crystal; symmetry; method; result
ZrRu₂Ge; Fm-3m, cubic; r²SCAN; "nearest neighbours (Ru–Ge) 2.70 Å; nearest neighbours (Ru–Zr) 2.70 Å"
ordered SrPt₂In₁.₅Ga₀.₅; P-4m2, tetragonal; r²SCAN; "mean Bader charge (Sr) 1.46 e; mean Bader charge (Pt) -1.25 e; mean Bader charge (In) 0.56 e; mean Bader charge (Ga) 0.41 e"
CsScUS5; Cmcm; r2SCAN+rVV10; "elastic constant (C11) 95.3 GPa; elastic constant (C12) 20.1 GPa; elastic constant (C13) 23.9 GPa; elastic constant (C22) 50.4 GPa; elastic constant (C23) 30.0 GPa; elastic constant (C33) 65.2 GPa"
Cs2IrO2Cl4; I4/mmm; r2SCAN+rVV10; "site moments (Ir) 0.28 μB; site moments (O) 0.25 μB"